Computed values

- clean Cu(111) surface, bis(ethylcyclopentadienyl)ruthenium adsorbed on a full inhibitor layer of ethanol (bound by EtOH → C2H5O* + ½ H2; 4.7 per nm²), less one molecule per cell,, 1.48 nm² periodic slab model: r²SCAN+rVV10 shortest H–Cu distance between the molecule and the surface (H in the molecule, Cu in the surface) 2.84 angstrom, z(Ru, precursor) − z(top heavy atom, undisturbed layer) 2.4 angstrom, total Bader charge of the adsorbed molecule -0.01 e